Calculated properties

1. In2O3 in the amorphous phase, In atom (bonded to 6 O at 2.06 to 2.34 Å) (the higher in coupling of 2 such), non-defective cell, melt-quench realization 6: LAK on r²SCAN geometries (remark: such values missed their lab check, which had only other elements; a learned potential made the glass) ¹¹⁵In quadrupolar coupling constant C_Q 180 MHz
2. (101)-oriented α-cristobalite SiO2 with 4.9 single surface silanol groups per square nanometer, etch step (*O)SiF3 + HCl(g) + NH3(g) → *OH + NH3(g) + SiClF3(g) (HCl breaking the last Si-O back bond, with NH3 as the proton's relay; once the site has reacted with 2 HF), cell area 1.63 nm²: r²SCAN+rVV10 (remark: the saddle covers only a later part of the step) zero-point vibrational energy (ZPVE) contribution to the transition state energy relative to isolated reactants 0.20 eV
3. GeSe2 glass, reaction Se-Se + CH3OH → Se-OCH3 + H-Se of one molecule with one Se-Se bond, at one typical 2.34 Å bond, attacked Se bonded to 1 Se and 1 Ge, leaving Se bonded to 1 Se and 1 Ge at 98° to the bond: r²SCAN on r²SCAN+rVV10 geometries (remark: barely checked against measurements; a learned potential made the glass; other bonds change too; probably about 0.2 eV too low, to judge by coupled cluster on molecules; counted from a lower form of the glass) saddle-point energy (isolated molecule + pristine glass taken as zero) 2.14 eV
4. aqueous-phase reaction of HF2⁻ with Ge(OH)2F-GeH3 (Ge cluster model) that breaks the Ge-Ge bond, 1 M etchant, 3 more waters treated explicitly, associative channel: LC-ωPBE-D3(BJ)/SMD//B3LYP-D4 (remark: this method missed its lab check; the vibrations don't confirm a saddle) ΔG of TS1 for Ge-F bond formation at 25 °C with respect to the separate reactants 31.9 kJ/mol
5. 4H-silicon carbide (space group P6_3mc, #186), boron-gallium pair (B_Si–Ga_Si), 4H polytype, charge -1, spin 1/2, on the hexagonal site of Si and the hexagonal site of Si, about C1 symmetry, nucleus: Ga with 4 C at 1.98 to 2.15 Å, part of the defect, 2.15 Å from the atom with the most spin: PBEsol on HSE06 geometries (remark: the isotropic part lacks core polarization) ⁶⁹Ga isotropic hyperfine coupling -40.6 MHz, b(⁶⁹Ga) (axial hf term, A∥ = a + 2b) 30.4 MHz
6. monoclinic zirconium dioxide, scandium-vacancy pair (Sc_Zr–V_O), charge +2, spin 1/2, on the O site with 3 Zr at a mean 2.09 Å, about C1 symmetry, nucleus: Sc with 6 O at 2.04 to 2.17 Å, part of the defect, 2.17 Å from the atom with the most spin: DD-PBE0 on HSE06 geometries atomic spin population (Voronoi partitioning) -0.010 electrons
7. interstitial Zn near the interface in model 2 of a-SiO2 on a-InGaZnO4, 3.9 Å into the amorphous SiO2 from interface 2, bonded to 3 O at charge +2, unbonded at charge 0: TASK (remark: one site in one model; not converged with the cell's size; its depth differs with its charge; the same calculation in HSE06 missed its lab check) effective correlation energy U_eff at charge state +1 0.36 eV
8. gallium(III) nitride, beryllium-vacancy pair (Be_Ga–V_N), charge +2, atom: N with 1 Be at 1.69 Å and 3 Ga at 1.95 to 1.98 Å, 1.7 Å from the defect: r²SCAN ΔSCF (remark: such values missed their lab check) N 1s BE shift vs. pristine crystal 0.43 eV, initial-state contribution to the N 1s core-level shift relative to the perfect crystal 0.37 eV, final-state term of the N 1s CLS (referenced to the defect-free bulk) 0.06 eV